Calculated properties

ScRu6P4 in P-6m2, #187 (r2SCAN-relaxed structure) was studied in PBEsol + Boltzmann transport with a constant mean free path (remark: the same calculation in r2SCAN missed its lab check; a component's sign depends on the scattering that is assumed; so anisotropic that a polycrystal's value can lie far from the mean), where its ordinary weak-field Hall coefficient at 295 K (negative if electron-like) (field along a) equals 0.838 ×10⁻¹⁰ m³/C, its ordinary weak-field Hall coefficient at 295 K (negative if electron-like) (field along c) equals -1.42 ×10⁻¹⁰ m³/C and its ordinary weak-field Hall coefficient at 295 K (negative if electron-like) (averaged over directions) equals 0.084 ×10⁻¹⁰ m³/C. Zr5Pb3Sn in P63/mcm, #193 (r2SCAN-relaxed structure) was studied in HSE06 + Boltzmann transport with a constant relaxation time (remark: the same calculation in r2SCAN missed its lab check on Hall coefficients for a constant mean free path; so anisotropic that a polycrystal's value can lie far from the mean), where its ordinary weak-field Hall coefficient at 295 K (negative if electron-like) (field along a) equals -2.22 ×10⁻¹⁰ m³/C, its ordinary weak-field Hall coefficient at 295 K (negative if electron-like) (field along c) equals 5.21 ×10⁻¹⁰ m³/C and its ordinary weak-field Hall coefficient at 295 K (negative if electron-like) (averaged over directions) equals 0.255 ×10⁻¹⁰ m³/C. Within HSE06 + Boltzmann transport with a constant mean free path, LaRu2Si2 in I4/mmm (r2SCAN structure) (remark: the same calculation in r2SCAN missed its lab check; so anisotropic that a polycrystal's value can lie far from the mean) is found to have an ordinary weak-field Hall coefficient at 295 K (negative if electron-like) (field along a) of 2.71 ×10⁻¹⁰ m³/C, an ordinary weak-field Hall coefficient at 295 K (negative if electron-like) (field along c) of 2.52 ×10⁻¹⁰ m³/C and an ordinary weak-field Hall coefficient at 295 K (negative if electron-like) (averaged over directions) of 2.65 ×10⁻¹⁰ m³/C. L12 Al3Li (r2SCAN-relaxed structure) was studied in LAK + Boltzmann transport with a constant mean free path (remark: the same calculation in r2SCAN missed its lab check; the mean Hall coefficient's sign depends on the scattering that is assumed), where its ordinary weak-field Hall coefficient at 295 K (negative if electron-like) equals -0.113 ×10⁻¹⁰ m³/C. Within LAK + Boltzmann transport with a constant relaxation time, ZrCoP in Pnma, #62 (structure optimized with r2SCAN, axes chosen so that c > a > b) (remark: the same calculation in r2SCAN missed its lab check on Hall coefficients for a constant mean free path) is found to have an ordinary weak-field Hall coefficient at 295 K (negative if electron-like) (field along a) of -177 ×10⁻¹⁰ m³/C, an ordinary weak-field Hall coefficient at 295 K (negative if electron-like) (field along b) of 12.6 ×10⁻¹⁰ m³/C, an ordinary weak-field Hall coefficient at 295 K (negative if electron-like) (field along c) of 100 ×10⁻¹⁰ m³/C and an ordinary weak-field Hall coefficient at 295 K (negative if electron-like) (averaged over directions) of -21.4 ×10⁻¹⁰ m³/C. niobium monosulfide (NbS) in P-6m2, #187 (r2SCAN-relaxed structure) was studied in LAK + Boltzmann transport with a constant mean free path (remark: the same calculation in r2SCAN missed its lab check), where its ordinary weak-field Hall coefficient at 295 K (negative if electron-like) (field along a) equals -0.854 ×10⁻¹⁰ m³/C, its ordinary weak-field Hall coefficient at 295 K (negative if electron-like) (field along c) equals -1.27 ×10⁻¹⁰ m³/C and its ordinary weak-field Hall coefficient at 295 K (negative if electron-like) (averaged over directions) equals -0.992 ×10⁻¹⁰ m³/C. Within HSE06 + Boltzmann transport with a constant mean free path, C14 LaOs2 (r2SCAN-relaxed structure) (remark: the same calculation in r2SCAN missed its lab check; a component's sign depends on the scattering that is assumed) is found to have an ordinary weak-field Hall coefficient at 295 K (negative if electron-like) (field along a) of -0.395 ×10⁻¹⁰ m³/C, an ordinary weak-field Hall coefficient at 295 K (negative if electron-like) (field along c) of -0.728 ×10⁻¹⁰ m³/C and an ordinary weak-field Hall coefficient at 295 K (negative if electron-like) (averaged over directions) of -0.506 ×10⁻¹⁰ m³/C. Within HSE06 + Boltzmann transport with a constant mean free path, CaCu in P21/m, #11 (structure optimized with r2SCAN, axes chosen so that c > a > b) (remark: the same calculation in r2SCAN missed its lab check; so anisotropic that a polycrystal's value can lie far from the mean) is found to have an ordinary weak-field Hall coefficient at 295 K (negative if electron-like) (averaged over directions) of -3.75 ×10⁻¹⁰ m³/C. Within LAK + Boltzmann transport with a constant relaxation time, Zr5AgPb3 in P63/mcm, #193 (r2SCAN-relaxed structure) (remark: the same calculation in r2SCAN missed its lab check on Hall coefficients for a constant mean free path; the mean Hall coefficient's sign depends on the scattering that is assumed; so anisotropic that a polycrystal's value can lie far from the mean) is found to have an ordinary weak-field Hall coefficient at 295 K (negative if electron-like) (field along a) of -7.16 ×10⁻¹⁰ m³/C, an ordinary weak-field Hall coefficient at 295 K (negative if electron-like) (field along c) of 4.19 ×10⁻¹⁰ m³/C and an ordinary weak-field Hall coefficient at 295 K (negative if electron-like) (averaged over directions) of -3.38 ×10⁻¹⁰ m³/C. Within PBEsol + Boltzmann transport with a constant relaxation time, Na2Au in I4/mcm, #140 (r2SCAN-relaxed structure) (remark: the same calculation in r2SCAN missed its lab check on Hall coefficients for a constant mean free path; a component's sign depends on the scattering that is assumed; so anisotropic that a polycrystal's value can lie far from the mean) is found to have an ordinary weak-field Hall coefficient at 295 K (negative if electron-like) (field along a) of -1.37 ×10⁻¹⁰ m³/C, an ordinary weak-field Hall coefficient at 295 K (negative if electron-like) (field along c) of 1.36 ×10⁻¹⁰ m³/C and an ordinary weak-field Hall coefficient at 295 K (negative if electron-like) (averaged over directions) of -0.461 ×10⁻¹⁰ m³/C. CsCl-type ScCd was studied in r²SCAN + Boltzmann transport with electron-phonon scattering (remark: this method missed its lab check on Hall coefficients for a constant mean free path; may not be converged), where its ordinary weak-field Hall coefficient at 295 K (negative if electron-like) equals 0.134 ×10⁻¹⁰ m³/C and its phonon-limited Hall mobility at 295 K equals 0.73 cm²/(V s). CsCl-type LiPd in Pm-3m, #221 (r2SCAN-relaxed structure) was studied in HSE06 + Boltzmann transport with a constant mean free path (remark: the same calculation in r2SCAN missed its lab check), where its ordinary weak-field Hall coefficient at 295 K (negative if electron-like) equals -1.57 ×10⁻¹⁰ m³/C. Within r²SCAN + Boltzmann transport with a constant relaxation time, Cu2HgSnTe4 in I-42m, #121 (r2SCAN-relaxed structure) (remark: this method missed its lab check on Hall coefficients for a constant mean free path; without dispersion, so weakly bound layers or chains may lie too far apart; its Fermi surface is small, so slight doping could change this greatly; it has a gap, or nearly one, in some functional, so may be no metal) is found to have an ordinary weak-field Hall coefficient at 295 K (negative if electron-like) (field along a) of -2050 ×10⁻¹⁰ m³/C, an ordinary weak-field Hall coefficient at 295 K (negative if electron-like) (field along c) of -2470 ×10⁻¹⁰ m³/C and an ordinary weak-field Hall coefficient at 295 K (negative if electron-like) (averaged over directions) of -2190 ×10⁻¹⁰ m³/C. Within HSE06 + Boltzmann transport with a constant mean free path, LaOsSi3 in I4mm, #107 (r2SCAN-relaxed structure) (remark: the same calculation in r2SCAN missed its lab check) is found to have an ordinary weak-field Hall coefficient at 295 K (negative if electron-like) (field along a) of 1.07 ×10⁻¹⁰ m³/C, an ordinary weak-field Hall coefficient at 295 K (negative if electron-like) (field along c) of 1.86 ×10⁻¹⁰ m³/C and an ordinary weak-field Hall coefficient at 295 K (negative if electron-like) (averaged over directions) of 1.33 ×10⁻¹⁰ m³/C. titanium diphosphide (TiP2) in Pnma, #62 (structure optimized with r2SCAN, axes chosen so that c > a > b) was studied in LAK + Boltzmann transport with a constant mean free path (remark: the same calculation in r2SCAN missed its lab check; so anisotropic that a polycrystal's value can lie far from the mean), where its ordinary weak-field Hall coefficient at 295 K (negative if electron-like) (field along a) equals 1.43 ×10⁻¹⁰ m³/C, its ordinary weak-field Hall coefficient at 295 K (negative if electron-like) (field along b) equals -24.0 ×10⁻¹⁰ m³/C, its ordinary weak-field Hall coefficient at 295 K (negative if electron-like) (field along c) equals -14.6 ×10⁻¹⁰ m³/C and its ordinary weak-field Hall coefficient at 295 K (negative if electron-like) (averaged over directions) equals -12.4 ×10⁻¹⁰ m³/C. Within r²SCAN + Boltzmann transport with a constant mean free path, K2SnBi in Pbcm, #57 (r²SCAN meta-GGA geometry, axes labelled b, a, c from longest to shortest) (remark: this method missed its lab check; without dispersion, so weakly bound layers or chains may lie too far apart; a component's sign depends on the scattering that is assumed; so anisotropic that a polycrystal's value can lie far from the mean; numerically unsure, as it hardly conducts in one direction) is found to have an ordinary weak-field Hall coefficient at 295 K (negative if electron-like) (field along a) of -36.3 ×10⁻¹⁰ m³/C, an ordinary weak-field Hall coefficient at 295 K (negative if electron-like) (field along b) of -33.9 ×10⁻¹⁰ m³/C, an ordinary weak-field Hall coefficient at 295 K (negative if electron-like) (field along c) of -485 ×10⁻¹⁰ m³/C and an ordinary weak-field Hall coefficient at 295 K (negative if electron-like) (averaged over directions) of -185 ×10⁻¹⁰ m³/C.